According to r2SCAN, Pt2Mo-type Ni2V has a density of states within about 0.2 eV of the Fermi level of 0.815 states/eV per atom and a mean Fermi velocity of 3.646 10⁵ m/s.
At the r2SCAN level, tetragonal ordered In0.5Al0.25Ga0.25S (I-42m) shows a volume of 23.4 Å³ per atom.
According to r2SCAN, monoclinic ordered LiAlSe0.5S1.5 (C2) (remark: without LO-TO splitting) has a highest zone-center phonon of 435 cm⁻¹.
At the r2SCAN level, monoclinic TiTaZrSi6 (P2) shows a volume of 15.0 Å³ per atom.
At the r2SCAN level, tetragonal CdCa4 (I4/m) (remark: doubtful: the k-mesh, or the interpolation on it, may be too coarse) shows a lattice constant a of 9.691 Å and a lattice constant c of 3.947 Å.
According to r2SCAN+D3(BJ), monoclinic InSbTe2Se (P2_1/m) has a volume of 34.0 Å³ per atom.
At the HSE06 level, rhombohedral La2GeTiO6 (R-3) shows a calculated smallest direct gap of 2.367 eV.
According to MACE-MPA-0+D3(BJ) (machine-learned potential), monoclinic Zn3PBrI2 (Pm) has a formation energy of -0.67 eV per atom.
According to r2SCAN+D3(BJ), cubic BaSiF6 (Fm-3m) (under biaxial strain of +3% in the (001) plane) has a static dielectric constant of 5.2.
At the HISS level, monoclinic ReBi2CuO6 (C2/m) shows a calculated smallest direct gap of 2.591 eV.
At the r2SCAN+SOC level, monoclinic Au2Ge2BiSb (Pm) (+1% uniaxial deformation along [001]) shows a density of states within about 0.2 eV of the Fermi level of 0.433 states/eV per atom.
According to r2SCAN, orthorhombic Ga2AlZn3Y6 (Immm) has a longest distance from Zn to its first shell of neighbours of 3.626 Å.
At the mBEEF level, monoclinic ScGe (P2_1/m) shows a density of states within about 0.4 eV of the Fermi level of 0.484 states/eV per atom.
At the HSE06 level, tetragonal SnAg2MgSe4 (I-42m) (under biaxial strain of +1% in the (100) plane) shows a calculated band gap of 1.03 eV.
According to HISS, ZrAu4 (I4/m) has a volume of 17.9 Å³ per atom.
At the PBEsol level, MgCdZnO3 (P-3m1) (-3% uniaxial strain along [0001], other dimensions held) shows an energy relative to the unstrained cell of 8.730 meV/atom and a uniaxial stress, positive in tension of -8.894 GPa.